First-principles data

Q: What does r2SCAN0 give for CaHfGeO₅ (space group C2/c)?
A: The calculated bandgap energy is 6.8 eV.

Task: estimate the r2SCAN result for LaCu₂Si (space group R3̄m) (lattice fixed to that of LaNi₂Si) (remark: without LO-TO splitting).
Answer: highest optical phonon frequency at Γ 378 cm⁻¹